First-principles data

Formula; Space group; Theory; Result
AlLiTe₂; No. 122; Boltzmann equation in r²SCAN+rVV10; "fractional contribution of intermode tunnelling to κ_ph at T = 300 K from the phonon Boltzmann equation in r2SCAN 1.51 %; max/min LTC anisotropy at 300 K (DFT-r2SCAN + BTE) 1.35; minimum over directions of the lattice thermal conductivity κ_l at 300 K from r2SCAN Boltzmann transport 5.65 W/m-K; r2SCAN BTE mode-averaged phonon linewidth normalized by frequency at 300 K 1.03 %; Tr(κ_L)/3 at 300 K from DFT (r2SCAN) and the Boltzmann transport equation 6.30 W/m-K"
Ba2CrTaO6; P63/mmc; Boltzmann equation in r²SCAN; "fractional contribution of intermode tunnelling to κ_ph at T = 300 K from the phonon Boltzmann equation in r2SCAN 7.80 %; mean phonon Γ/ω (r2SCAN, 300 K) 1.3 %"